Q: What does r2SCAN meta-GGA give for CdPb3Se4 (P4/mmm) (+1% isotropic strain within the (100) plane)?
A: The c-axis lattice parameter is 12.21 Å, the density ρ is 7.671 g/cm3, the average distance from each atom to its closest neighbor is 2.934 Å, the d_min(Cd–first shell) is 2.841 Å, the maximum distance from Cd to its first-shell neighbors is 3.051 Å and the out-of-plane strain normal to (100) is -0.747 %.

Q: What does WC give for cubic TaKO3 (+2% isotropic strain within the (110) plane)?
A: The total energy per atom referenced to zero strain is 12.22 meV/atom and the average of the two in-plane principal stresses (tension taken as positive) is 7.451 GPa.

Task: estimate the DFT (PBEsol) result for PdCo3 (P-6m2) (ferromagnetically ordered).
Answer: atomic volume 11.7 Å³/atom

Q: What does HSE06 hybrid DFT give for GaZnAg2Y4 (R-3m) (under +2.25% shear between [1-100] and [11-20])?
A: The DOS within ~0.2 eV of EF is 0.512 states/eV per atom, the total energy per atom referenced to zero strain is 1.240 meV/atom and the shear stress component is 0.769 GPa.

Task: estimate the DFT (PBEsol) result for CrTiMo2N4 (Imma).
Answer: atomic volume 9.4 Å³/atom

Q: What does r2SCAN meta-GGA give for CdLi4N2 (C2/m) (+2.4% isotropic strain within the (0001) plane) (remark: doubtful)?
A: The extinction coefficient at 589 nm is 0.233.

Q: What does PET-OMat-S (machine-learned potential) give for Cu2CoHfSe4 (I-42m)?
A: The C44 is 16.93 GPa, the Poisson's ratio (Voigt–Reuss–Hill average) is 0.404, the vL (polycrystal) is 3.692 km/s, the transverse elastic wave velocity in the polycrystal is 1.482 km/s and the θD from the mean sound velocity is 176.0 K.

Task: estimate the HSE06 hybrid DFT result for CuSr2O2I (R-3m) (-0.8% isotropic strain within the (0001) plane).
Answer: lattice parameter a 4.054 Å, c-axis lattice parameter 30.12 Å, density ρ 4.622 g/cm3, average distance from each atom to its closest neighbor 2.293 Å, d_min(Sr–first shell) 2.430 Å and maximum distance from Sr to its first-shell neighbors 2.430 Å

Q: What does MACE-MPA-0 (machine-learned potential) give for Ti3WO8 (Immm) (+2.4% isotropic strain within the (001) plane)?
A: The atomic volume is 11.5 Å³/atom.

Q: What does DFT (PBEsol) give for ordered NiGe0.5Si0.5 (P4/nmm) (-3% isotropic strain within the (001) plane)?
A: The atomic volume is 11.6 Å³/atom.

Task: estimate the DFT (PBEsol) result for HfMnC (P-62m).
Answer: atomic volume 11.0 Å³/atom

Task: estimate the r2SCAN meta-GGA result for Li2SiSe3 (Cmc21).
Answer: density ρ 3.359 g/cm3, average distance from each atom to its closest neighbor 2.344 Å, lattice parameter a 12.21 Å, unit-cell parameter b 7.110 Å, c-axis lattice parameter 6.353 Å and ⟨dNN⟩ (Li site, 4-fold coordination) 2.565 Å

Q: What does DFT-LDA give for InPd4Mn3 (I4/mmm) (pressure: 8 GPa) (remark: not the ground state)?
A: The net magnetization is 1.52 μB/atom.

Task: estimate the HSE06 hybrid DFT result for SnZnAg2STe3 (Cm) (-2% isotropic strain within the (001) plane).
Answer: calculated Eg^dir 0.463 eV

Q: What does DFT-LDA give for WCo2Zn (P4/mmm) (-2.4% biaxial strain in the (001) plane)?
A: The atomic volume is 11.5 Å³/atom.

Task: estimate the DFT-LDA result for LuZrSi2 (Amm2) (on the lattice of YLuSi2).
Answer: calculated band gap 0.00 eV